{"formula": "the reaction HCl* → Cl* + H* on Rh(111) precovered with 6.0 N per nm²", "case": "1.01 nm² cell", "xc": "RPBE//rev-vdW-DF2", "remark": "the layer has a lower arrangement that the search missed; the layer rearranges into a lower form than its reference", "transition-state energy relative to the adsorbed reactant [eV]": 0.04}
{"formula": "WSi2", "sg": "I4/mmm", "case": "Mo migration by the vacancy mechanism, on W's site, paired with a vacancy of W", "xc": "r²SCAN", "remark": "a structure wasn't relaxed in its final electronic state", "molybdenum Bader net charge in the minimum-energy state [e]": 0.17, "magnetic moment of Mo in the lowest-energy state [Bohr magnetons]": 0.0, "relaxation volume Ω_rel of the lowest-energy state [Å^3]": -2.9, "closest Mo-Si contact in the lowest-energy structure [Å]": 2.60, "closest Mo-W contact in the lowest-energy structure [Å]": 3.21}
{"formula": "wurtzite GaN with Mg on 8.33% of the cation sites and Ti on 8.33% of the cation sites", "case": "(0001) film at 0% biaxial strain, one quasi-random Ga40Mg4Ti4N48 cell, single domain", "xc": "r²SCAN", "remark": "the same calculation in r2SCAN+rVV10 missed its lab check", "effective thin-film piezoelectric coefficient d33,f (substrate-clamped, along the surface normal) [pm/V]": 2.71}
{"formula": "gas-phase dissociation CdMe⁺ → Cd + CH3⁺", "xc": "ωB97M-V//ωB97X-D3(BJ)", "remark": "not checked against measurements", "energy of dissociation at 0 K [eV]": 3.20}